Simulation summary

Compound, Space group, System, Method, Remark, Result
cyclo[C(CH(CH2)(CH3))CHCC(CH3)(O)CHCH](ads) → cyclo[C(CH(CH2)2)CHCC(CH3)(O)CHCH](ads) + H(ads) on Ru(10-15), -, -, harmonic transition-state theory on r²SCAN+rVV10//rev-vdW-DF2, the same calculation in rev-vdW-DF2 missed its lab check on barriers, "log10 of the rate constant of the forward reaction in s⁻¹ at 200 °C 5.8; log10 of the rate constant of the forward reaction in s⁻¹ at 300 °C 7.0; log10 of the rate constant of the forward reaction in s⁻¹ at 400 °C 7.8; 300 °C reverse rate constant per site at unit coverages, log10(k/s⁻¹) 5.9"
F_O defect in amorphous InGaZnO4, -, "at an O site originally bonded to Zn at 1.92 Å, Zn at 1.95 Å, In at 2.09 Å, Zn at 2.22 Å, Fermi level at the conduction band minimum, against ½F2 and ½O2", HSE06 (relaxed in HSE06), a learned potential made the glass; not checked against measurements; one site in one model, formation energy in charge state +1 -1.07 eV
a-InGaZnO (In:Ga:Zn = 4:2:3), -, "Ga atom (neighbours O at 1.80, 1.83 and 1.93 Å; nearest metal Zn at 2.78 Å; 1.67 Å from the defect) with the most spin in its sphere at an O vacancy (charge +1; the missing O was bonded to 1 In, 1 Ga and 2 Zn; nearest metals Ga at 1.7 Å, Zn at 2.1 Å, Zn at 2.2 Å, In at 2.4 Å and Zn at 3.5 Å)", LAK on r²SCAN geometries, a learned potential made the glass; this form is never the stable one in HSE06, atomic s spin population ρs in the PAW sphere 0.094 electrons; α minus β p-electron population in the atom's PAW sphere 0.105 electrons; on-site d spin population (PAW sphere) 0.007 electrons
bixbyite In2O3, Ia-3, "Cu on In's site, S6-symmetric In site, neutral, 2 unpaired electrons, 1e20 defects/cm³", HSE06 (partly with r²SCAN force constants) + T-matrix and Boltzmann transport, the same calculation in r2SCAN missed its lab check; leaves out scattering by the defect's spin or reorientation, "lattice thermal conductivity at 300 K with defect scattering from the mass difference only 12.5 W/m·K; κL (300 K, defect IFC perturbation only) 12.5 W/m·K"
diamond cubic silicon, -, "N–C complex (N_Si–C_Si), charge 0, spin 1/2, about C3v symmetry, nucleus: Si with 4 Si at 2.35 to 2.36 Å, 4.03 Å from the atom with the most spin, mean of 3 alike", HSE06, sensitive to the k-mesh, spin density integrated over the atom's Voronoi cell 0.000 electrons; s contribution to the site's PAW-sphere spin magnetisation -0.001 electrons; net p-electron spin within the atom's projector augmented-wave sphere -0.001 electrons; integrated d spin density inside the atomic PAW sphere 0.001 electrons
gas-phase reaction Si(OCH3)3(CH2CH2CH3) + Si(OH)2(OSiH3)2 → Si(OCH3)2(CH2CH2CH3)(OSi(OH)(OSiH3)2) + CH3OH, -, second reactant: a molecular model of a geminal silanol; surface modeled: silica, ωB97M-V//ωB97X-D3(BJ), not checked against measurements, 298 K reaction enthalpy -36.2 kJ/mol; reaction Gibbs energy ΔrG at 100 °C and 1 bar -16.5 kJ/mol; reaction Gibbs energy ΔrG at 200 °C and 1 bar -11.6 kJ/mol; reaction Gibbs energy ΔrG at 300 °C and 1 bar -6.6 kJ/mol; reaction Gibbs energy ΔrG at 400 °C and 1 bar -1.7 kJ/mol
Mo_5 on TiN(111) whose next N layer is fully replaced by NH, -, -, r²SCAN+rVV10, "an idealized termination; this method missed its lab check; reactions weren't searched for, so a lower one may exist", energy difference E(surface bonds broken) − E(lowest intact form) -2.89 eV
the reaction TiCl4* + Si* → TiCl3* + SiCl* on Si-terminated C54-TiSi2(111) precovered with 8.8 Si per nm², -, 1.36 nm² cell, rev-vdW-DF2, "this method missed its lab check on clean surfaces' barriers; the barrier may be too low, as DFT didn't follow the whole path; DFT didn't follow the whole path", activation barrier from reactants adsorbed at infinite separation 0.14 eV
amorphous InZnO_x (In/Zn = 1/2), -, "O vacancy holding one H (charge 0; as H on metal; the missing O was bonded to 1 In and 3 Zn; nearest metals In at 1.9 Å, Zn at 1.9 Å, In at 2.4 Å, In at 2.6 Å and Zn at 3.2 Å)", HSE06 on r²SCAN geometries, not checked against measurements; a learned potential made the glass; it may ionize in a larger cell; this form is never the stable one in HSE06, "standard deviation of the full EPR spectrum due to In, Ga and H hyperfine splittings 205.3 mT; square root of the second central moment of the full EPR spectrum due to In, Ga and H hyperfine interactions without the nucleus contributing most 7.2 mT; normalized participation ratio of the spin density (~160-atom cell) 0.061"
elementary step SiHI2* + * → SiI2* + H* on Mo(111), -, -, harmonic transition-state theory on optB88-vdW//rev-vdW-DF2, "the same calculation in rev-vdW-DF2 missed its lab check on barriers; the path may rise further; only an estimate, as no saddle converged; further bonds break past the saddle", "log10 of the rate constant of the forward reaction in s⁻¹ at 200 °C 12.1; log10 of the rate constant of the forward reaction in s⁻¹ at 300 °C 12.2; log10 of the rate constant of the forward reaction in s⁻¹ at 400 °C 12.2; 300 °C reverse rate constant per site at unit coverages, log10(k/s⁻¹) 7.9"
an antiparallel bilayer of SnSe2 in AbC AcB stacking, -, "at -4% biaxial strain, sites lettered from the bottom, anions in capitals", rev-vdW-DF2 with spin-orbit coupling, not checked against measurements, "valence-band maximum (VBM) at Γ vs. vacuum above the slab -5.555 eV; wavefunction weight on layer 1 from the bottom at the valence band edge Ev 65 %; wavefunction weight on layer 2 from the bottom at the valence band edge Ev 35 %; EC(M) − E_vac,top -5.329 eV; projected weight of the lowest-energy conduction band state on layer 1 from the bottom 36 %; projected weight of the lowest-energy conduction band state on layer 2 from the bottom 64 %"
reaction HI* → H* + I* on Al-terminated θ-CuAl2(001) precovered with 13.7 O per nm², -, 1.46 nm² cell, r²SCAN+rVV10//rev-vdW-DF2, "the same calculation in rev-vdW-DF2 missed its lab check on clean surfaces' barriers; the surface itself rearranges; the layer rearranges into a lower form than its reference; an adsorbed state may be short-lived; the layer has a lower arrangement that the search missed; the barrier may be far too high, as the path may not begin at the reactant's lowest pose; the saddle has no imaginary mode on a rigid slab; counts from the reactant's rearranged layer; the top may be too high, as its layer is in a higher form than the reactant's; may include a further rebuilding of the surface; the saddle is mainly another motion than the bond's breaking", "forward barrier Ea,fwd, referenced to the adsorbed reactant 0.99 eV"